First-principles data

Formula & Symmetry & System & Functional & Remark & Result & measured \\
\hline
WTe3Se8 & R-3m & at 2 GPa & HSE06 & - & density of states within about 0.4 eV of the Fermi level 0.300 states/eV per atom & - \\
Mg5CdSe6 & Cm & - & HSE06 & - & highest zone-centre vibration of the computed cell 300.7 cm⁻¹; energy of mixing from CdSe and MgSe in the F-43m structure 0.563 meV/atom & - \\
Mo2IrNi & Pmm2 & - & HSE06 & - & calculated band gap 0.0 eV & - \\
trigonal Y₂Se₂Te & P3̄m1 & - & r2SCAN-L & - & calculated smallest direct gap 1.868 eV & - \\
Sc2ZrO & P63/mmc & - & PBEsol & - & elastic constant C33 208.8 GPa; elastic constant C44 42.28 GPa; Poisson's ratio (Hill average) 0.267; longitudinal speed of sound in a polycrystal 6.179 km/s; transverse speed of sound in a polycrystal 3.486 km/s; elastic Debye temperature 450.8 K & - \\
trigonal ordered Ge₀.₇₅Si₀.₂₅ & P3̄m1 & - & PET-OMat-S (machine-learned potential) & - & formation energy 0.0 eV per atom & - \\
trigonal Hf₃SnCGe₃ & P3m1 & using the SnPb₃CGe₃ cell parameters & MS-B86bl & - & density of states within about 0.2 eV of the Fermi level 0.277 states/eV per atom & - \\
trigonal Al₄PAsSb₂ & P3m1 & - & PBEsol & - & formation energy -0.2 eV per atom & - \\
orthorhombic ordered ZrIn₀.₅Al₀.₅ & Cmmm & - & N12-SX & - & density of states within about 0.2 eV of the Fermi level 0.428 states/eV per atom; mean Fermi velocity 6.203 10⁵ m/s & - \\
VWSe3Te & P3m1 & - & PBEsol+DMFT & - & largest lasting moment of a d shell in the paramagnet 0.682 μB; largest instantaneous moment of a d shell 1.947 μB; mass enhancement of the quasiparticles 1.659 & - \\
Au2InAl3 & P-4m2 & - & PBEsol & - & resistivity at 300 K 7 μΩ cm & - \\
trigonal CdPb₂S₃ & P3̄m1 & - & DD-r2SCANH & - & calculated band gap 1.4 eV & - \\
monoclinic Y₁₀PN & P2/m & biaxially strained by +3% in the (001) plane & PBEsol & without LO-TO splitting & highest zone-center phonon frequency 372 cm⁻¹ & - \\
rhombohedral Zn₂Hg₂Se₃Te & R3m & - & PBEsol & - & bulk modulus 53 GPa & - \\
Ta2AuSi & P4/mmm & - & HSE06 & - & volume 16 Å³ per atom & - \\
BaLaCuO4 & I4mm & - & r2SCAN+D4 & - & formation energy -2.5 eV per atom & - \\
rhombohedral Al₂Ga₅As₄Sb₃ & R3m & biaxially strained by -1% in the (101̄0) plane & SevenNet-0 (machine-learned potential) & - & energy relative to the unstrained cell 1.357 meV/atom; mean in-plane stress, positive in tension -0.838 GPa & - \\
trigonal Ga₄NP₂Sb & P3m1 & +2% [11̄00] uniaxial strain & vdW-DF2 & - & density of states within about 0.2 eV of the Fermi level 0.109 states/eV per atom & - \\
orthorhombic NiPtIrTi & Pmmm & - & PET-OMat-S (machine-learned potential) & - & formation energy -0.7 eV per atom & - \\
tetragonal rubidium tetrafluorozincate (Rb₂ZnF₄) & I4/mmm & using the Rb₂CdF₄ cell parameters & HSEsol & - & calculated band gap 6.2 eV & - \\
orthorhombic ZrSi₂CGe₂ & Imm2 & - & PET-MAD-S 1.6 (machine-learned potential) & - & volume 19 Å³ per atom & - \\
rhombohedral Cu₃Na₂KP₂ & R3̄m & - & PBEsol & without LO-TO splitting & highest zone-center phonon frequency 390 cm⁻¹ & - \\
trigonal GeSi₆C & P3m1 & using the SnSi₆C cell parameters & r²SCAN & - & mean distance to the nearest neighbour 2.261 Å; mean distance from the Ge site to its first shell of neighbours 2.066 Å & - \\
trigonal ordered In₀.₅Ga₀.₅N & P3m1 & P = 6 GPa & r²SCAN & - & volume 13 Å³ per atom & - \\
cubic diamond (carbon) & - & - & PBEsol & - & mean lattice thermal conductivity at 300 K 2356 W/(m K); mean lattice thermal conductivity at 300 K with a single isotope of each element 3244 W/(m K) & thermal conductivity 2000 W/(m K) (diamond, type I) \\
rhombohedral Sb₂S₂Te & R3̄m & biaxially strained by +1.5% in the (0001) plane & optB86b-vdW & - & energy relative to the unstrained cell 3.098 meV/atom; mean in-plane stress, positive in tension 1.231 GPa & - \\
trigonal Cd₄Mg₂SeTe₅ & P3m1 & - & LDA & - & volume 31 Å³ per atom & - \\
SrZrPd2 & P4/mmm & -1.5% biaxial strain in the (001) plane & r²SCAN & doubtful: the k-mesh, or the interpolation on it, may be too coarse & volume 22 Å³ per atom & - \\
CdZn3O4 & P-4m2 & - & AK13 & - & hole mass (harmonic mean over directions) 0.669 m_e & - \\
tetragonal BiIn₂Pt₄Ti₄Sb & I4̄ & +3% [110] uniaxial strain & PBEsol & doubtful & mean electronic relative permittivity 22.59; long-wavelength refractive index (mean over directions) 4.753 & - \\
tetragonal SrGeSSe & P4/mmm & - & WC & - & lowest optical phonon at the zone centre (negative if imaginary) -180.8 cm⁻¹ & - \\
tetragonal NbZrAs & I4/mmm & - & PBEsol & without LO-TO splitting & highest zone-center phonon frequency 283 cm⁻¹ & - \\